First-principles data

r2SCAN predicts that the point defect Hf$_{\mathrm{Cu}}$ in cubic Cu$_2$O (copper(I) oxide) in Pn$\bar{3}$m, #224 has a nearest-neighbour distance d$_{NN}$ of Hf (neighbour: O), charge +3 of 1.97 Å, a distance of the Hf atom from the lattice site, charge +3 of 1.28 Å, a nearest-neighbour distance d$_{NN}$ of Hf (neighbour: O), charge +1 of 1.98 Å and a distance of the Hf atom from the lattice site, charge +1 of 1.65 Å. BEEF-vdW on rescaled rev-vdW-DF2 geometries gives As in place of one Rh atom 4.5 Å below the stepped Rh(211) surface (remark: the same calculation in rev-vdW-DF2 missed its lab check on pure metals) a formation energy of substitutional As at the Rh site relative to AsH$_3$(g) − 3/2 H$_2$(g) and Rh(s) of -0.73 eV. r²SCAN on r²SCAN+rVV10 geometries predicts that a surface Ir atom (bonded to 9 Ir, and to O of the adsorbate; 0.1 Å above the adsorbate-free surface's top heavy atom; one of 2 alike) beside intact adsorbed HCHO on clean Ir(111) surface (coverage = 0.98/nm2) (remark: at best metastable, as a reacted form is lower) has a ground-state QTAIM charge of Ir of 0.14 e and a Bader charge on core-ionised Ir, counting the hole's positive charge of -0.02 e. HSE06 predicts that wurtzite-type AlN substituted with beryllium on 18.8% of the cation sites and compensating nitrogen vacancies on 6.25% of the nitrogen sites (stress-free, Al$_{39}$Be$_9$N$_{45}$ SQS supercell, one configuration) (remark: the same calculation in r2SCAN+rVV10 missed its lab check) has an ion-clamped dielectric constant perpendicular to c of 4.06 and an extraordinary component of the high-frequency dielectric tensor, E ∥ c of 4.23. ωB97M-V//ωB97X-D3(BJ) gives gaseous Ir(PMe3) (name: (trimethylphosphine)iridium) (remark: a ground state's spin is unsure; more diffuse functions might bind the anion more; the ion is at best metastable) a weight of Ir-centered 5d orbitals in the relaxed anion's excess-electron orbital of 98 % and an rms radius of the added electron's orbital at the anion equilibrium geometry of 1.2 Å. LAK on r²SCAN geometries gives an In atom (bonded to 5 O; to 6 O without the defect; 2.65 Å from the defect) at an O vacancy holding one H (charge -1; as H on metal; the missing O was bonded to 1 In, 1 Ga and 2 Zn; nearest metals Zn at 1.9 Å, Zn at 2.1 Å, In at 2.7 Å, Ga at 2.7 Å and Zn at 3.1 Å) in a-InGaZnO$_4$ (remark: such values missed their lab check, which had only other elements; a learned potential made the glass; metals trap two of the electrons, and in HSE06 such forms are almost never as stable as charge +1) a ¹¹⁵In NQCC (C_Q) of -194 MHz. r²SCAN on HSE06 geometries predicts that the point defect N$_{\mathrm{O}}$ in quartz-type germania (charge 0, spin 1/2, about C1 symmetry, nucleus: O with 2 Ge at 1.74 to 1.75 Å, 3.29 Å from the atom with the most spin) has a ¹⁷O quadrupole coupling constant of -7.26 MHz and a net spin within the atom's Voronoi cell of 0.007 electrons. HSE06 gives the point defect Cu$_{\mathrm{Ga}}$ in wurtzite gallium nitride (charge +1, spin 3/2, about C3v symmetry, nucleus: Ga with 4 N at 1.94 to 1.96 Å, 5.2 Å from the atom with the most spin) (remark: the isotropic part lacks core polarization) a ⁶⁹Ga isotropic hyperfine coupling of -2.88 MHz and a b(⁶⁹Ga) (axial hf term, A∥ = a + 2b) of -0.07 MHz.